Simulation summary

Q: What does LDA give for TiO<sub>2</sub>:Sn (rutile, 6 Sn_Ti in 8 f.u.) (single quasirandom supercell relaxed to zero stress, Imm2, referred to the ideal rutile cell with a ≤ b) (remark: the same calculation in r2SCAN+rVV10 missed its lab check; functionals disagree on whether it's polar; undoped rutile TiO2 comes out much too soft)?
A: The frequency of the a-polarised soft phonon is 31 cm^-1, the b-axis soft-mode frequency is 31 cm^-1, the soft-mode frequency ω<sub>s</sub> in the c direction is 390 cm^-1, the fraction of the a-axis ionic permittivity due to the soft mode is 0.89, the relative weight of the soft mode in the phonon part of the permittivity (E ∥ b) is 0.89 and the soft-mode dielectric strength normalised to the sum over all polar phonons (E ∥ c) is 0.92.

Q: What does LDA give for anatase-phase TiO<sub>2</sub> with 1 Ba substituted for Ti and 1 O atom removed in a cell of 16 formula units (lowest-energy config. found, stress = 0, SG Pm, ideal anatase axes a ≤ b) (remark: the same calculation in r2SCAN+rVV10 missed its lab check; the anatase cell is partly reconstructed; functionals disagree on whether it's polar; the cell is polar, so this may be a frozen ferroelectric's response)?
A: The frequency of the a-polarised soft phonon is 30 cm^-1, the b-axis soft-mode frequency is 122 cm^-1, the soft-mode frequency ω<sub>s</sub> in the c direction is 341 cm^-1, the fraction of the a-axis ionic permittivity due to the soft mode is 0.56, the relative weight of the soft mode in the phonon part of the permittivity (E ∥ b) is 0.11 and the soft-mode dielectric strength normalised to the sum over all polar phonons (E ∥ c) is 0.27.

Task: estimate the PBEsol result for a periodic stack of TiO<sub>2</sub> and SnO<sub>2</sub> (101) layers sharing one rutile lattice (alternating 2 and 1 cation planes, zero stress, space group P21/c, ideal rutile axes) (remark: the same calculation in r2SCAN+rVV10 missed its lab check; the rutile cell can't hold a distortion that may lower it; undoped rutile TiO2 comes out much too soft).
Answer: frequency of the a-polarised soft phonon 159 cm^-1, b-axis soft-mode frequency 118 cm^-1, soft-mode frequency ω<sub>s</sub> in the c direction 339 cm^-1, fraction of the a-axis ionic permittivity due to the soft mode 0.31, relative weight of the soft mode in the phonon part of the permittivity (E ∥ b) 0.54 and soft-mode dielectric strength normalised to the sum over all polar phonons (E ∥ c) 0.72

Task: estimate the LDA result for perovskite LaLuO3 ((001) film at -3% biaxial strain, space group P21/m, pseudocubic axes a ≤ b) (remark: the same calculation in r2SCAN+rVV10 missed its lab check; r2SCAN+rVV10 missed a lab check of how strain shifts anatase's soft mode).
Answer: frequency of the a-polarised soft phonon 141 cm^-1, b-axis soft-mode frequency 65 cm^-1, soft-mode frequency ω<sub>s</sub> in the c direction 72 cm^-1, fraction of the a-axis ionic permittivity due to the soft mode 0.16, relative weight of the soft mode in the phonon part of the permittivity (E ∥ b) 0.41 and soft-mode dielectric strength normalised to the sum over all polar phonons (E ∥ c) 0.25

Task: estimate the LDA result for Sc/Sb co-substituted rutile TiO<sub>2</sub> (4 Sc and 4 Sb per 8 f.u., each replacing one Ti) (lowest arrangement found, stress-free, space group Cmmm, the ideal rutile cell's axes a ≤ b) (remark: the same calculation in r2SCAN+rVV10 missed its lab check; undoped rutile TiO2 comes out much too soft).
Answer: frequency of the a-polarised soft phonon 247 cm^-1, b-axis soft-mode frequency 247 cm^-1, soft-mode frequency ω<sub>s</sub> in the c direction 393 cm^-1, fraction of the a-axis ionic permittivity due to the soft mode 0.39, relative weight of the soft mode in the phonon part of the permittivity (E ∥ b) 0.39 and soft-mode dielectric strength normalised to the sum over all polar phonons (E ∥ c) 0.94

Q: What does r2SCAN+rVV10 give for perovskite CaTiO3 with 1 Ge for Ti in 8 formula units (stress-free, space group P-1, pseudocubic axes a ≤ b ≤ c) (remark: this method missed its lab check)?
A: The frequency of the a-polarised soft phonon is 86 cm^-1, the b-axis soft-mode frequency is 86 cm^-1, the soft-mode frequency ω<sub>s</sub> in the c direction is 82 cm^-1, the fraction of the a-axis ionic permittivity due to the soft mode is 0.13, the relative weight of the soft mode in the phonon part of the permittivity (E ∥ b) is 0.41 and the soft-mode dielectric strength normalised to the sum over all polar phonons (E ∥ c) is 0.59.

Task: estimate the PBEsol result for Ba/Ta co-substituted rutile TiO<sub>2</sub> (1 Ba and 2 Ta per 8 f.u., each replacing one Ti) (lowest-energy arrangement identified, zero stress, space group Cm (No. 8), axes of the ideal rutile cell with a ≤ b) (remark: the same calculation in r2SCAN+rVV10 missed its lab check; the rutile cell is probably only metastable; the rutile cell is partly reconstructed; undoped rutile TiO2 comes out much too soft).
Answer: frequency of the a-polarised soft phonon 40 cm^-1, b-axis soft-mode frequency 40 cm^-1, soft-mode frequency ω<sub>s</sub> in the c direction 90 cm^-1, fraction of the a-axis ionic permittivity due to the soft mode 0.14, relative weight of the soft mode in the phonon part of the permittivity (E ∥ b) 0.14 and soft-mode dielectric strength normalised to the sum over all polar phonons (E ∥ c) 0.11

Q: What does r2SCAN+rVV10 give for rutile TiO2 with 2 Dy for Ti and 1 O vacancy in 16 formula units (lowest arrangement found, stress-free, space group P1, the ideal rutile cell's axes a ≤ b) (remark: this method missed its lab check; the rutile cell is partly reconstructed; the rutile cell can't hold a distortion that may lower it; the cell is polar, so this may be a frozen ferroelectric's response; undoped rutile TiO2 comes out much too soft)?
A: The frequency of the a-polarised soft phonon is 59 cm^-1, the b-axis soft-mode frequency is 66 cm^-1, the soft-mode frequency ω<sub>s</sub> in the c direction is 59 cm^-1, the fraction of the a-axis ionic permittivity due to the soft mode is 0.09, the relative weight of the soft mode in the phonon part of the permittivity (E ∥ b) is 0.14 and the soft-mode dielectric strength normalised to the sum over all polar phonons (E ∥ c) is 0.33.